DFT results

## 4H-SiC (P63mc), Mg on Si's site next to interstitial F, 4H polytype, charge +1, spin 1, on the quasi-cubic site of Si, about Cs symmetry, nucleus: Si with 4 C at 1.85 to 1.95 Å and 1 Mg at 2.58 Å, 1.87 Å from the atom with the most spin, mean of 2 alike
HSE06 results
remark: the isotropic part lacks core polarization
²⁹Si principal hyperfine coupling constant (smallest in magnitude): 12.6 MHz
intermediate-magnitude principal value of the ²⁹Si hyperfine tensor: 14.1 MHz
²⁹Si A-tensor eigenvalue of greatest magnitude: 14.7 MHz